DFT (PBEsol) gives Cu2 Sc3 Sn3 in P6̄2m (remark: without LO-TO splitting) a highest zone-center phonon frequency of 218 cm-1.
MACE-MPA-0 (machine-learned potential) predicts that Cu1 Pd1 Ta1 in P6̄m2 (remark: without LO-TO splitting) has a highest zone-center phonon frequency of 230 cm-1.
PET-MAD-S 1.6 (machine-learned potential) gives CdSn2Se2Te in P3m1 (+3% biaxial strain in the (0001) plane) (remark: without LO-TO splitting) a highest zone-center phonon frequency of 140 cm-1.
DFT (PBEsol) gives Hg1 Mg1 Te4 Zn2 in P4̄m2 (lattice parameters set to CdHgZn₂Te₄ values) (remark: without LO-TO splitting) a highest zone-center phonon frequency of 278 cm-1.
hybrid DFT (HSE06) predicts that Cd1 Ge1 N2 in I4̄m2 (remark: without LO-TO splitting) has a highest zone-center phonon frequency of 990 cm-1.
DFT (PBEsol) predicts that monoclinic Cu₂GeS₃ (+1.5% biaxial (001) strain at constant perpendicular cell length) (remark: without LO-TO splitting) has a highest zone-center phonon frequency of 370 cm-1.
hybrid DFT (HSE06) predicts that Ba2 Co1 Fe1 Mn2 P4 in C222 (remark: without LO-TO splitting) has a highest zone-center phonon frequency of 447 cm-1.
DFT (PBEsol) gives Pd1 Zr3 in Pm3̄n (remark: without LO-TO splitting) a highest zone-center phonon frequency of 239 cm-1.
PET-OMat-S (machine-learned potential) predicts that Ge6 Sc1 Zr2 in P6/mmm (remark: without LO-TO splitting) has a highest zone-center phonon frequency of 236 cm-1.
DFT (PBEsol) predicts that Ag1 Li1 P2 in C2/m (remark: without LO-TO splitting) has a highest zone-center phonon frequency of 480 cm-1.
DFT (PBEsol) gives B2 O6 Pb1 Sn1 in R3̄ (+3% axial strain in the [0001] direction) (remark: without LO-TO splitting) a highest zone-center phonon frequency of 1215 cm-1.
DFT (PBEsol) predicts that La3 Mg1 Y2 in P4/mmm (+1.5% axial strain in the [110] direction) (remark: without LO-TO splitting) has a highest zone-center phonon frequency of 197 cm-1.